With PBE+D3(BJ), we obtain for CuAu-ordered GaAs0.5Sb0.5 (P-4m2) (remark: doubtful) a single-crystal elastic constant C44 of 42.20 GPa, a ν (Hill average) of 0.267, an estimated Vickers hardness (empirical correlation) of 4.762 GPa, a polycrystalline P-wave velocity of 4.316 km s⁻¹, a polycrystalline transverse sound velocity of 2.435 km s⁻¹ and a Θ_D (elastic) of 271.4 K. With GFN1-xTB (tight binding), we obtain for rhombohedral Co3PtSi4 (R3) a single-crystal elastic constant C44 of 57.70 GPa, a ν (Hill average) of 0.346, a polycrystalline P-wave velocity of 5.176 km s⁻¹, a polycrystalline transverse sound velocity of 2.512 km s⁻¹ and a Θ_D (elastic) of 361.5 K.